Calculated properties

- amorphous InGaZnO4 of low density (5.24 g/cm³), Zn atom (bonded to 4 O; 2.44 Å from the defect) at interstitial H (charge -1; as H on metal; nearest metals Ga at 1.6 Å, Zn at 2.4 Å, Zn at 2.4 Å, Zn at 2.8 Å and In at 3.0 Å): HSE06 on r2SCAN geometries (remark: such values missed their lab check; a learned potential made the glass; usually not the lowest form at this charge) ⁶⁷Zn quadrupolar coupling constant C_Q -15.9 MHz